We ran r2SCAN on substitutional Lu on the Ca site in cubic SrCaGe (F-43m) (1 in 8) (remark: doubtful: the moment doesn't fit the electron count, so bands are partly filled on this k-mesh) and found that its net spin magnetisation per cell is 0.778 μB and its maximum local spin moment is 0.031 μB. We ran GAM on substitutional Mn on the Cu site in delafossite copper(I) gallium oxide (R-3m) (25% Mn) (remark: doubtful: the moment doesn't fit the electron count, so bands are partly filled on this k-mesh) and found that its net spin magnetisation per cell is 4.128 μB and its maximum local spin moment is 4.044 μB. When substitutional Ga on the B site (7-fold site) in hexagonal FeB$_{4}$ (iron tetraboride) (P6$_{3}$/mmc) (1 in 32) is calculated with r2SCAN (remark: doubtful), the net spin magnetisation per cell is 10.77 μB and the maximum local spin moment is 1.953 μB. We ran r2SCAN on substitutional Bi on the Ca site in orthorhombic calcium dichloride (Pnnm) (1 in 8) and found that its net spin magnetisation per cell is 1 μB and its maximum local spin moment is 0.457 μB. We ran rVV10 on substitutional Li (site 2 of 2) in trigonal S (elemental sulfur) (P3$_{2}$) (1 in 27) and found that its net spin magnetisation per cell is 1 μB and its maximum local spin moment is 0.172 μB. When a neutral F vacancy (next to 1 V) in monoclinic Ge$_{2}$VF$_{8}$ (C2/m) (33-atom cell) is calculated with HSE06+D3(BJ), the net spin magnetisation per cell is 4 μB and the maximum local spin moment is 1.289 μB. We ran WC on substitutional Sn on the Sb site in monoclinic Al$_{5}$As$_{3}$Sb$_{2}$ (Cm) (1 in 6) (remark: doubtful: the moment doesn't fit the electron count, so bands are partly filled on this k-mesh) and found that its net spin magnetisation per cell is 0.667 μB and its maximum local spin moment is 0.197 μB. We ran r2SCAN on a neutral Al vacancy (site 1 of 5) in Al5NAs4 (Cm) (30-atom cell) and found that its net spin magnetisation per cell is 1 μB and its maximum local spin moment is 0.309 μB. When substitutional N on the O site in tetragonal Na$_{2}$TlPO$_{4}$ (I-42m) (1 in 16) is calculated with PBEsol, the net spin magnetisation per cell is 1 μB and the maximum local spin moment is 0.355 μB. We ran LDA on Zn substituting for Se (site 2 of 2) in gamma-GaSe (R3m) (1 in 14) (remark: doubtful: the moment doesn't fit the electron count, so bands are partly filled on this k-mesh) and found that its net spin magnetisation per cell is 1.826 μB and its maximum local spin moment is 0.206 μB. When a neutral Sr-on-La antisite (site 2 of 4) in Sr3La4O9 (R3) (32-atom cell) is calculated with r2SCAN, the net spin magnetisation per cell is 1 μB and the maximum local spin moment is 0.144 μB. When a neutral Zn vacancy in tetragonal BeZnS$_{2}$ (I-42d) (32-atom cell) is calculated with TASK, the net spin magnetisation per cell is 2 μB and the maximum local spin moment is 0.313 μB. We ran PBEsol on a neutral Al-on-Bi antisite in AlBiO4 (Cmmm) (24-atom cell) (remark: doubtful: the moment doesn't fit the electron count, so bands are partly filled on this k-mesh) and found that its net spin magnetisation per cell is 1.656 μB and its maximum local spin moment is 0.417 μB. We ran B1WC on Mo substituting for V in KVCl6 (F-43m) (1 in 4) and found that its net spin magnetisation per cell is 1 μB and its maximum local spin moment is 0.736 μB. We ran WC on substitutional Ru on the Zn site in monoclinic Ba$_{2}$ZnO$_{3}$ (C2/c) (1 in 4) (remark: doubtful: a missing or small moment may come from starting with too little spin, or none) and found that its net spin magnetisation per cell is 2 μB and its maximum local spin moment is 1.421 μB. When a neutral Br vacancy (site 2 of 2) in tetragonal Ag$_{4}$Br$_{3}$I (I-42m) (32-atom cell) is calculated with r2SCANh (remark: doubtful), the net spin magnetisation per cell is 0.998 μB.